formula	symmetry	functional	remark	net moment [μB/atom]
SnP2S6	R3	HSE06+D3	-	0.0
tetragonal AgCuHgSnSe4	I-4	r²SCAN	-	0.0
InGaTeSe	P-6m2	r²SCAN	-	0.0
monoclinic La2CdO4	C2/m	HSE06	-	0.0
rhombohedral La6WO12	R-3	HSEsol	-	0.0
monoclinic Ag8Cd4Ge3NbTe12Se4	Cm	r²SCAN+rVV10	the magnetic order is undecided	0.0
hexagonal CaHgPb	P6_3/mmc	r²SCAN+rVV10	-	0.0
zinc blende GaAs	-	HSE06	-	0.0
anti-CdI2-type W2C	-	r²SCAN	-	0.0
Ta3Al2N	P4132	r²SCAN	-	0.0
cubic SrLa2O4	Fd-3m	r²SCAN	-	0.0
monoclinic Sc5SnS4	C2/m	r²SCAN	-	0.0